Calculated properties

La2SbP (space group P4/mmm) by r2SCAN+rVV10 => ρλ figure of merit along the worst transport axis 580 ×10⁻¹⁶ Ω m²
Nb2Co (space group I4/mcm) by r²SCAN => ρλ figure of merit along the worst transport axis 13.2 ×10⁻¹⁶ Ω m²
Pt (space group I4/mmm, No. 139) by r²SCAN => ρλ figure of merit along the worst transport axis 7.40 ×10⁻¹⁶ Ω m²
Zr2Ni12P7 (space group P-6, No. 174) by r²SCAN => ρλ figure of merit along the worst transport axis 59.8 ×10⁻¹⁶ Ω m²
BaCuAs2 (space group Fmm2, No. 42) by r²SCAN => ρλ figure of merit along the worst transport axis 92.2 ×10⁻¹⁶ Ω m²
Ti2Rh5As (space group Pbam, No. 55) by r²SCAN => ρλ figure of merit along the worst transport axis 205 ×10⁻¹⁶ Ω m²
ZrTaAl (space group Imma) by r²SCAN => ρλ figure of merit along the worst transport axis 13.6 ×10⁻¹⁶ Ω m²
Ni5PtAl6 (space group Cmmm, No. 65) by r²SCAN => ρλ figure of merit along the worst transport axis 9.48 ×10⁻¹⁶ Ω m²